{"formula": "TiCoSn", "sg": "P63/mmc", "case": "(10-10) surface, 11.4 Å film", "xc": "r²SCAN", "work function Φ [eV]": 4.86}
{"formula": "SiN2", "sg": "Pa-3", "xc": "HSEsol", "strong-absorption edge at α = 10 × 10⁴ cm⁻¹ [eV]": 7.654, "589 nm reflectivity [%]": 14.07, "real part of the complex refractive index at 589 nm": 2.201, "extinction coefficient κ (λ = 589 nm)": 0.000, "real part of the complex refractive index at 193 nm": 2.541, "extinction coefficient κ (λ = 193 nm)": 0.000}
{"formula": "Ag6Al", "case": "(101)-oriented film, ≈9-Å-thick layer, film plane {771} in the underlying cubic frame, outermost Ag exchanged for Cu", "xc": "r²SCAN", "remark": "doubtful", "DOS near E_F (about ±0.2 eV) [states/eV per atom]": 0.285}
{"formula": "GaSeTe", "sg": "P1", "xc": "HSEsol", "hole effective mass (harmonic mean over directions) [m_0]": 0.374}